SnSb2TeSe3 in No. 1 / r²SCAN+rVV10 / energy of formation -0.3 eV per atom
RuThSi3 in No. 107 / OFR2 (remark: doubtful: it includes the strain energy of another functional's geometry) / energy of formation -0.7 eV per atom
InGa2S4 in Pm / BEEF-vdW / energy of formation -0.6 eV per atom
InSc2N in No. 194 / r²SCAN / energy of formation -1.4 eV per atom